DFT results

* Al3Ti (space group I4/mmm), Cu on the Ti site (Cu_Ti), Al3Ti-type structure: LAK + defect scattering theory (remark: not checked against measurements) Tr(Δρ_0)/(3c) (c → 0) 43.6 μΩ cm per at.%
* O at the 86° (8 -9 1 5)/(4 -3 -1 -15) asymmetric GB in hcp Ru, lowest arrangement found, 7.72 solute atoms per nm²: PBEsol + Landauer transport (remark: the same calculation in r2SCAN missed its lab check on pure metals' clean boundaries; the solute changed the boundary's structure; a lower structure may exist) additional specific resistance due to the solute 0.162 fΩ m², resistance-area product 0.977 fΩ m², electron reflection coefficient R (mean), (8 -9 1 5) side incidence 58.8 %, electron reflection coefficient R (mean), (4 -3 -1 -15) side incidence 64.1 %, ballistic Landauer conductance per unit area 0.6290 ×10¹⁵ S/m²
* tetragonal O3SrTi, atom: O with 2 Ti at 1.96 Å and 4 Sr at 2.76 Å: r2SCAN ΔSCF (remark: such values missed their lab check) O 1s binding energy minus its site-averaged value in the defect-free lattice 0.01 eV
* gas-phase abstraction Ru(CH2CHCHCH2)(PhEt) + OH → Ru(cyclo[C(CHCH3)CHCHCHCHCH])(CH2CHCHCH2) + H2O, PhEt: ethylbenzene: ωB97M-V//ωB97X-D3(BJ) (remark: this method missed its lab check on transition metals' reaction enthalpies) heat of reaction ΔH at 298 K -112.2 kJ/mol, reaction free energy ΔG at 100 °C and 1 bar -116.6 kJ/mol, reaction free energy ΔG at 200 °C and 1 bar -118.1 kJ/mol, reaction free energy ΔG at 300 °C and 1 bar -119.7 kJ/mol, reaction free energy ΔG at 400 °C and 1 bar -121.3 kJ/mol
* Ru adatom on a CsCl-type RuSi(110) surface terminated by both Ru and Si atoms, ideal bulk-truncated surface: r2SCAN + transition-state theory with r2SCAN vibrations (remark: this method missed its lab check on pure metals' adatoms; its lowest form is Ru on Si's site plus Si adatom; uses lower magnetic states in which it wasn't relaxed) log10 of the defect diffusion coefficient along [001] in cm²/s at 300 °C -11.1, base-10 logarithm of the surface mass-transport coefficient δD in cm³ s⁻¹ in the [001] direction at 100 °C, stoichiometric material -63.9, base-10 logarithm of the surface mass-transport coefficient δD in cm³ s⁻¹ in the [001] direction at 300 °C, stoichiometric material -44.9, base-10 logarithm of the surface mass-transport coefficient δD in cm³ s⁻¹ in the [001] direction at 400 °C, stoichiometric material -39.6
* initially uncovered monoclinic-phase ZrO2 (-111) facet following adsorption of 10.5 HF per square nanometre, reaction HF(g) → HF(surface, split or whole), 1.33 nm² supercell: RPBE//r2SCAN+rVV10 (remark: not checked against measurements; a rebuilt layer, which a real surface needn't reach) average ΔE of reaction over the coverage range from zero to the present coverage -0.95 eV, incremental reaction energy, averaged from 6.8 per nm² up to this coverage -0.49 eV
* amorphous multicomponent oxide with In, Ga and Zn cations in a mole ratio of 4:2:3, Zn atom (bonded to 4 O; 2.00 Å from the defect) at an O vacancy (charge +2; the missing O was bonded to 2 In, 1 Ga and 1 Zn; nearest metals Zn at 2.0 Å, In at 2.2 Å, Ga at 2.3 Å, In at 2.6 Å and Zn at 3.1 Å): HSE06 on r2SCAN geometries (remark: such values missed their lab check; a learned potential made the glass) nuclear quadrupole coupling constant C_Q of ⁶⁷Zn 18.9 MHz
* product complex for the gas-phase ligand-exchange reaction WOF4 + AlCl3 → WOClF3 + AlCl2F, singlet spin state: PW6B95-D3(BJ)//ωB97X-D3(BJ) (ωB97X-V for some structures) (remark: not checked against measurements) enthalpy relative to the separated reactants at 298 K -130.1 kJ/mol
* Mo(110), with half a layer of O in threefold hollows (2×1), S atom (in C2H5S; bonded to C, and to 3 Mo of the surface) of reacted EtSH (split into C2H5S (on Mo) and H (on Mo)), coverage 0.89 per nm²: r2SCAN on r2SCAN+rVV10 geometries (remark: other products may be lower) ground-state QTAIM charge of S -0.50 e, Bader charge on S in the core-hole state, including the charge of the hole -0.42 e, gain in QTAIM electron population of the adsorbate due to the core hole (exaggerates the charge transfer) 0.77
* gaseous InMe(hfac)⁻, singlet, anion of: (hexafluoroacetylacetonato)(methyl)indium: ωB97X-D3(BJ) Hirshfeld charge on In 0.05 e, Hirshfeld charge of the methyl ligand -0.37 e, Hirshfeld charge on the hexafluoroacetylacetonato ligand -0.68 e
* AlN:Y (16.7 cat%), layered hexagonal structure with the layers fixed flat, ε_xx = ε_yy = -1% referred to the wurtzite phase's (0001) plane, one SQS realization, Al40Y8N48: r2SCAN+rVV10 (remark: not checked against measurements) cell length a 3.192 Å, c 4.759 Å
* bare W(110), reaction [C2H3O2]* + AlMe2(OiPr) → Me* + [C2H3O2]AlMe(OiPr)* (AlMe2(OiPr) = isopropoxodimethylaluminium) at a full inhibitor layer of acetic acid (bound by AcOH → C2H3O2* + ½ H2; 7.4 per nm²), less one molecule per cell,, 1.48 nm² cell, gas at 10 Pa: transition-state theory on r2SCAN+rVV10 (remark: not checked against measurements; the product can fall back, so it assumes a further step that takes 1 s; with estimated vibrations) log10(r_net / s⁻¹) per site at 150 °C, competing reactions neglected -25.7, log10(r_net / s⁻¹) per site at 250 °C, competing reactions neglected -23.9, log10(r_net / s⁻¹) per site at 350 °C, competing reactions neglected -22.5
* α-Al2O3 (space group R-3c), interstitial Fe, charge 0, spin 1, about S6 symmetry, nucleus: Al with 6 O at 1.85 to 1.98 Å, 2.79 Å from the atom with the most spin, mean of 6 alike: HSE06 ²⁷Al quadrupolar coupling constant 1.84 MHz, η_EFG 0.79, Voronoi atomic spin population ρ -0.003 electrons, p-orbital spin population in the atom's PAW sphere -0.001 electrons, atomic d spin population ρ_d (PAW sphere) -0.001 electrons
* anatase TiO2 supercell of 8 formula units with 1 Ti replaced by Gd and 1 H added interstitially, most stable arrangement identified, P1 cell fully relaxed at 0 GPa, ideal anatase axis convention with a ≤ b: PBEsol on r2SCAN+rVV10 geometries (remark: not checked against measurements) mean Born dynamical charge of oxygen in the a direction -2.85 e, average Born effective charge of O along the b axis -3.04 e, mean Z*_cc(O) -2.66 e, mean Born dynamical charge of hydrogen in the a direction 0.32 e, average Born effective charge of H along the b axis 0.86 e, mean Z*_cc(H) 0.38 e
* a-SiCN:H (39 at.% H, Si36N22C28H54), one CO molecule: rev-vdW-DF2 on r2SCAN+rVV10 geometries (remark: not checked against measurements; the glass is a bond-switching model; for the intact gas, which may also react with the glass; in some cells the gas only turns or shifts at the saddle) median activation energy of permeability for 5 model cells (peak of the lowest-barrier path across the glass, gas-phase reference) 0.44 eV, overall diffusion barrier along the optimal minimum-energy path (MEP) through the glass, referenced to the lowest-energy site (5-cell median) 0.61 eV
* one Ru atom filling a single Ti vacancy 1.8 Å beneath the Si-terminated (111) facet of TiSi2 (C54), unit cell with a < b < c: rev-vdW-DF2 (remark: this method missed its lab check on pure metals; the clean surface is partly reconstructed) Ru_Ti defect formation energy with chemical potentials from solid Ru and solid Ti 0.78 eV, impurity segregation energy, E(this site) − E(same site type 4.7 Å deep) 0.05 eV
* YPdGe (space group Imm2), r2SCAN structure, axes a < c < b: PBEsol a-axis ρ₀λ figure of merit in the constant-mean-free-path approximation 14.5 ×10⁻¹⁶ Ω m², ρ₀λ product along b (constant mean free path approximation) 49.3 ×10⁻¹⁶ Ω m², product of bulk resistivity and electron mean free path for current along c, with constant mean free path 43.1 ×10⁻¹⁶ Ω m², ρλ (constant λ, from direction-averaged σ) 26.7 ×10⁻¹⁶ Ω m²
* amorphous HfAl2O5 network, reaction Hf-O + HF → Hf-F + H-O of one molecule with one Hf-O bond, one representative bond, d(Hf–O) = 2.12 Å, forming ∠Hf–O–Hf = 90° and 95°, attacked Hf bound to 8 O, leaving O to 3 Hf: r2SCAN+rVV10 (remark: this method missed its lab check on reaction energies; a learned potential made the glass; other bonds change too; the search is unsure in glasses with a metal; the molecule falls apart with no barrier) overall reaction energy from the free gas molecule and guest-free glass to the product (negative if downhill) -0.49 eV
* a-HfO2 (6.7 OH/nm²), reaction Ru(PhEt)(Et-chd) → Ru(PhEt)* + Et-chd (Ru(PhEt)(Et-chd) = (1-ethyl-1,4-cyclohexadiene)(ethylbenzene)ruthenium), surface cell area 1.19 nm², p = 10 Pa: transition-state theory on r2SCAN+rVV10 (remark: this method missed its lab check on sticking probabilities; a higher saddle may lie on the way; a lower path may exist; a structure isn't fully relaxed; crowded by its periodic images; one patch of a glass that a learned potential made; the saddle may be that of another motion; with estimated vibrations) log10(r_net / s⁻¹) per site at 150 °C, competing reactions neglected -18.4, log10(r_net / s⁻¹) per site at 250 °C, competing reactions neglected -14.9, log10(r_net / s⁻¹) per site at 350 °C, competing reactions neglected -12.9, log10(r_net / s⁻¹) per site at 450 °C, competing reactions neglected -11.5
* amorphous form of In2O3, In atom (bonded to 6 O; 2.64 Å from the defect) at interstitial H (charge -1; as H on metal; nearest metals In at 1.9 Å, In at 1.9 Å, In at 2.6 Å, In at 2.6 Å and In at 3.8 Å): r2SCAN (remark: such values missed their lab check, which had only other elements; a learned potential made the glass; usually not the lowest form at this charge) C_Q (e²qQ/h) of ¹¹⁵In 225 MHz, quadrupolar asymmetry 0.42
* aqueous oxidation of the Si-Si bond of SiH-Si under the dimer of a nine-atom cage cut from Si(100) and capped with H (a cluster model of silicon) by HO2⁻, stepwise oxidation mechanism, 3 additional explicit waters, etchant concentration 1 mol/L: PBE0-D3(BJ)/SMD//B3LYP-D4 (remark: this method missed its lab check) free energy of activation ΔG_act (25 °C, max. rise from reactants or any prior minimum) 37.5 kJ/mol, log10 of the Eyring rate constant per bond (s⁻¹) at 25 °C and 1 M etchant 6.2
* H-free a-SiO_xC_y with 9 at.% C (cell composition Si42C10O64), one CO2 molecule, bottleneck in one glass model, ring made of 10 Si, 1 C and 9 O atoms, centred 2.43 Å from the nearest unperturbed host atom, closest guest–host contact C–O at 2.52 Å: r2SCAN+rVV10 (remark: the glass is a bond-switching model; for the intact gas, which may also react with the glass) length of the jump through the saddle point 3.7 Å, maximum net host-atom displacement Δr_max for the jump 0.2 Å, single-hop migration barrier from the shallower site (coarser settings) 0.12 eV, diffusion barrier of that individual hop from its more stable site, with coarser settings 0.85 eV
* wurtzite AlN, defect pair of a vacancy on the Al sublattice and C on the N site (V_Al–C_N), charge -1, spin 1/2, about Cs symmetry, nucleus: N with 4 Al at 1.88 to 1.90 Å, 2.91 Å from the atom with the most spin, mean of 2 alike: r2SCAN on HSE06 geometries (remark: this charge is never the stable one; in a test radical the isotropic part was over 25% off the all-electron value) isotropic hyperfine parameter A_iso of ¹⁴N 4.08 MHz, axial part b of the ¹⁴N hyperfine interaction (A∥ = a_iso + 2b) 2.27 MHz
* amorphous multicomponent oxide with In, Ga and Zn cations in a mole ratio of 4:1:1, without defects: r2SCAN with semicore states (remark: such values missed their lab check; a learned potential made the glass) average magnitude of the ¹⁷O quadrupole coupling constant C_Q (mean of 4 melt-quenched structures) 3.21 MHz, ¹⁷O ⟨abs(C_Q)⟩ (min over 4 quenched cells) 2.97 MHz, mean absolute C_Q(¹⁷O), max. of 4 quenched samples 3.37 MHz, scatter (1σ) of the mean size of the quadrupole coupling C_Q of ¹⁷O (over 4 quenched samples) 0.17 MHz, mean size of the quadrupole coupling C_Q of ⁶⁷Zn (mean over 4 quenched samples) 25.0 MHz, mean size of the quadrupole coupling C_Q of ⁶⁷Zn (lowest of 4 quenched samples) 22.4 MHz
* rutile GeO2 (space group P42/mnm), As on Ge's site next to interstitial H, charge 0, atom: O with 2 Ge at 1.82 to 1.84 Å and 1 As at 2.10 Å, 2.1 Å from the defect: r2SCAN O Bader charge q (ground state) -1.27 e, Δq_Bader(O) relative to the pristine bulk 0.02 e
* Pt single atom on pristine 1H-phase WSe2 monolayer, free-standing: r2SCAN+rVV10 (remark: not checked against measurements) penetration barrier through the sheet from the landing site 2.46 eV
* gas-phase reaction TiCl4 + C6H5OH → Ti(OC6H5)Cl3 + HCl, second reactant: a molecular model of a phenolic hydroxyl; surface modeled: an oxidised carbon mask, or a resist: r2SCAN-D4//ωB97X-D3(BJ) (remark: not checked against measurements) heat of reaction ΔH at 298 K -8.8 kJ/mol
* C (space group Fd-3m), H in an interstitial position (H_i), charge -1, D3d symmetry, atom: the defect's H, with 2 C as neighbours: r2SCAN ω_E (stiffest axis, all other atoms clamped) 2388 cm^-1, single-atom vibrational frequency along the axis of intermediate stiffness with all other atoms frozen 1441 cm^-1, lowest vibrational wavenumber from the single-atom partial Hessian (all other atoms frozen) 1435 cm^-1
* aqueous conversion of [Co(C3H2O4)2(H2O)2]²⁻ (octahedral, quartet, ligand bound by 4 carboxyl O) to [Co(C3H2O4)2]²⁻ (tetrahedral, quartet, ligand bound by 4 carboxyl O), balanced by liquid water; ligand, in any protonation state: malonate: r2SCAN-D4/SMD//B3LYP-D4 with no outer waters (remark: not checked against measurements) Gibbs energy change under standard-state conditions at 25 °C 6.0 kJ/mol
* gas-phase dissociative electron attachment e⁻ + Sn(SiMe3)Cl3 → Sn(SiMe3)Cl2 + Cl⁻: ωB97M-V//ωB97X-D3(BJ) (remark: not checked against measurements) 0 K thermochemical threshold energy 0.16 eV
* AlH2_ad → AlH_ad + H_ad on Al-terminated γ-TiAl (110): RPBE//rev-vdW-DF2 (remark: no saddle was found on the path) E_a along the proposed path (from the adsorbed reactant) 0.12 eV
* Fe (space group Im-3m), (110) cleavage through a layer of substitutional Sb on Fe sites, antimony sheet concentration 4.55/nm², equivalent to 1 in every 4 primitive planar cells, neutral supercell, split at an interlayer distance of 1.97 Å: r2SCAN+rVV10 on rescaled PBEsol geometries (remark: the same calculation in PBEsol missed its lab check) change in relaxed ideal work of fracture per Sb atom (energy at the new surface minus that in the bulk, negative if embrittling) -2.28 eV, relative change in relaxed work of separation with respect to the pure crystal -27.6 %